- MgO (space group Fm3̄m, #225), mode I cleavage on (211), separated between two adjacent mixed Mg–O layers, originally 0.86 Å apart: r²SCAN cohesive stress at a rigid separation of 1.05 Å 45.1 GPa, cohesive stress at a rigid separation of 1.4 Å 36.5 GPa, cohesive stress at a rigid separation of 1.9 Å 24.0 GPa, cohesive stress at a rigid separation of 2.6 Å 8.36 GPa, cohesive stress at a rigid separation of 3.6 Å 1.92 GPa
- interstitial H in amorphous InGaZnO4 (cooled at 270 K/ps), mean over samples: DD-PBE0 (remark: a learned potential made the glass; not checked against measurements; some of its traps are shallow in r2SCAN, and may ionise in a larger cell) EC − ε(+1/-1) with each charge state at its lowest-energy site -0.04 eV
- bare Si(100) slab with p(2×2) dimer buckling, surface Si atom (bonded to 3 Si; level with the surface's top heavy atom; one of 4 alike): r2SCAN on r2SCAN+rVV10 geometries ground-state q_Bader(Si) 0.29 e, Si Bader charge (core-hole state, incl. hole charge) -0.95 e
- I loss from adsorbed CH₃I to give CH₃* and I* on β-Mo₂N(001) with Mo/N termination: optB88-vdW//rev-vdW-DF2 (remark: not checked against measurements) reaction energy at infinite separation of the adsorbed species -2.00 eV